clean (001)-oriented monoclinic HfO₂ surface, O atom (bonded to C; 3.0 Å above the adsorbate-free surface's top heavy atom; one of 3 alike) of intact adsorbed Mo(CO)6, adsorption density 0.95 nm⁻² by PBEsol ΔSCF on r2SCAN+rVV10 geometries (remark: its lab check passed, but had no case like this; the surface is metastable, as it has a lower form; a bond of the surface opens) -> core-level O 1s binding energy (from the vacuum level of the adsorbate-free surface, calibrated to one measured line) 538.40 eV, core-level O 1s binding-energy shift (relative to the substrate's own line) 2.22 eV
glassy phosphosilicate network of composition Si₃₂P₄O₇₄ with 0.125 P atoms per Si, reaction Si-O + CH3OH → Si-OCH3 + H-O of one molecule with one Si-O bond, initial state with the molecule next to one representative site: d(Si–O) = 1.61 Å, ∠Si–O–Si = 162°, attacked Si neighbors 4 O, leaving O neighbors 2 Si by r2SCAN+rVV10 (remark: the glass is a bond-switching model) -> distance from the attacked Si to the leaving O 1.62 Å, distance from the attacked Si to the molecule's O 2.92 Å, distance from the molecule's O to the transferred H 0.97 Å, distance from the leaving O to the transferred H 3.08 Å
zinc-blende GaP in F-43m, Rh on Ga's site by DFT (r2SCAN) (remark: this charge state isn't settled) -> Bader charge of the Rh atom (defect charge -1) -0.09 e, Bader charge of the Rh atom (defect charge -2) -0.12 e
α-cristobalite SiO₂(101) with a single-silanol surface concentration of 4.9 × 10¹⁴ cm⁻², reaction Zr-O-H* + SiH3(NiPr2) → Zr-O-SiH3* + HNiPr2 (next cycle's ligand exchange; following O-H* + ZrCl4 → O-ZrCl3* + HCl and then O-ZrCl3* + H2O → O-ZrCl2(OH)* + HCl and then O-ZrCl2(OH)* + H2O → O-ZrCl(OH)2* + HCl and then O-ZrCl(OH)2* + H2O → O-Zr(OH)3* + HCl; the grafted Zr is bonded to one O and one OH of the surface), computational cell spanning 1.63 nm^2 by transition-state theory on rev-vdW-DF2//r2SCAN+rVV10 (remark: r2SCAN+rVV10 missed its lab check on barriers; a higher saddle may lie on the way; the products lie above the transition state) -> log10 of the rate constant of crossing the barrier in s⁻¹ (from an intermediate, 100 °C) 7.3, log10 of the rate constant of crossing the barrier in s⁻¹ (from an intermediate, 200 °C) 8.2, log10 of the rate constant of crossing the barrier in s⁻¹ (from an intermediate, 300 °C) 8.7, log10 of the rate constant of crossing the barrier in s⁻¹ (from an intermediate, 400 °C) 9.1
amorphous Al₂O₃ with 7.2 F atoms/nm², surface Al atom (bonded to 2 F and 2 O, and to F of the adsorbate; 1.0 Å below the adsorbate-free surface's top heavy atom) beside reacted F2 (split into 2 × F (on Al)), adsorption density 0.90 nm⁻² by r2SCAN ΔSCF on r2SCAN+rVV10 geometries (remark: its lab check passed, but had no case like this; one small patch, and a learned potential made the glass; the surface is metastable, as it has a lower form; its calibration, in a metal, may not carry over; other products may be lower) -> core-level Al 2p3/2 binding energy (from the vacuum level of the adsorbate-free surface, calibrated to one measured line) 81.54 eV
reactant complex of the gas-phase ligand exchange Rh(EtCp)(cod) + AlH3 → RhH(cod) + AlH2(EtCp), singlet; cod: 1,5-cyclooctadiene by PBE0-D3(BJ)//ωB97X-D3(BJ) (remark: not checked against measurements) -> enthalpy at 298 K relative to the separated reactants -54.8 kJ/mol
thermal ALD of Ni on Ni(111) from Ni(tmeda)Cl2, then H2, doses: 10 Pa for 2 s then 100 Pa for 10 s, with 5 s purges, tmeda: tetramethylethylenediamine by a mean-field microkinetic model on r2SCAN+rVV10//rev-vdW-DF2 (worse than guessing on published processes) (remark: this model missed its lab check; the model has no sink for the precursor's carbon, so any that stays limits growth; the precursor may be bound too weakly, as this method favours another spin; no growth of Ni; that may be false, as this functional puts deposition too far uphill) -> net Ni growth per cycle (100 °C) 0.00 atoms/nm², net Ni growth per cycle (200 °C) 0.00 atoms/nm²
Ge(100)(2×1) with two Br atoms per dimer (one on each Ge), etch step (*Ge)2GeBr2 + H2O(g) → (*Ge)GeBr2(OH) + *GeH (H2O breaking the Ge-Ge back bond; once the site has reacted with 1 Br2), lateral cell size: 1.28 nm² by r2SCAN+rVV10 (remark: includes the strain of a crowded layer; one ligand starts as a bridge to another atom) -> zero-point correction to the adsorption energy before reaction 0.07 eV
the reaction CH3OH* → CH2OH* + H* on Ru(0001) precovered with 5.9 CH3 per nm², 1.02 nm² cell by RPBE//rev-vdW-DF2 (remark: not checked against measurements) -> reaction energy (each species adsorbed separately) -0.03 eV
InAlP2 in P-4m2, Ru on Al's site by DD-RSH-CAM -> zero phonon line (hole capture at charge -1) 1.32 eV, relaxation energy (hole capture at charge -1) 0.29 eV, mean phonon energy (hole capture at charge -1) 34 meV, lower bound on the Huang Rhys factor (hole capture at charge -1) 8.5, classical barrier to nonradiative capture (hole capture at charge -1) 0.92 eV, emission peak if radiative (hole capture at charge -1) 1.03 eV
a-InZnO (In:Zn = 5:1), O atom (bonded to 3 In and 1 Zn; 3.27 Å from the defect) at an O vacancy (charge +2; the missing O was bonded to 4 In; nearest metals In at 2.3 Å, In at 2.7 Å, In at 2.7 Å, In at 2.8 Å and In at 3.4 Å) by LAK on r2SCAN geometries (remark: such values missed their lab check; a learned potential made the glass) -> quadrupole coupling C_Q of ¹⁷O -2.51 MHz
O vacancy near the interface of Al-doped HfO₂/SiO₂ on Si(001), 0.5 Å into the amorphous SiO2 from interface 2, the first interface of SiO2 with HfO2 by HISS (remark: one site in one model; shallow levels aren't counted) -> stable charge across the gap of Si 0.00 e
a free-standing (111) film of 6 cation layers cut from polar orthorhombic (Pca21) Hf0.5Zr0.5O2, polar axis c, Hf and Zr in alternate planes, with 1 × (OH⁻ added on the positive face and H⁺ added on the negative face), doped with 1 Ge for Hf per 45 Å² cell, dopants in the outermost cation layer at the polarization's positive face by LDA on r2SCAN+rVV10 geometries (remark: not checked against measurements; sensitive to the arrangement of H) -> change on doping in the vacuum-level step (polarization's positive face minus polarization's negative face) 1.07 eV
bare Si(100), with buckled dimers (p(2×2)), N atom (bonded to 2 C and Ta, and to Si of the surface; N-C 1.49 to 1.50 Å, N-Ta 2.18 Å, N-surface Si 2.00 Å) of intact adsorbed Ta(NMe2)5, coverage 0.85 per nm² by HSE06 ΔSCF on r2SCAN+rVV10 geometries (remark: not checked against measurements; partly dissociated, with a bond stretched by over 18%; at best metastable, as a reacted form is lower) -> core-level N 1s binding-energy shift (relative to N bonded to 2 C and Ta in gaseous Ta(NMe2)5, a mean over 5 such atoms) 2.64 eV
reaction SiH₄* + F* → SiH₃* + HF* on Ir(211) precovered with 12.8 F per nm², periodic surface cell of 1.09 square nanometres by RPBE//rev-vdW-DF2 (remark: the layer rearranges into a higher form than its reference, and a lower one may exist; an adsorbed state may be short-lived; a pose with a barely broken bond is lower; the products may have a lower form, or attract) -> reverse activation barrier from the separately adsorbed products 1.79 eV
Hf₀.₅Zr₀.₅O₂ with the monoclinic P21/c structure and dual cation substitution by Ga (3.12%) and P (3.12%), no applied stress, one SQS realization with cell contents Hf₁₅Zr₁₅GaPO₆₄ by r2SCAN+rVV10 -> effective coordination number of Ga 5.5, mean bond length of Ga 2.005 Å, effective coordination number of Hf 6.5, mean bond length of Hf 2.117 Å, effective coordination number of Zr 6.5, mean bond length of Zr 2.132 Å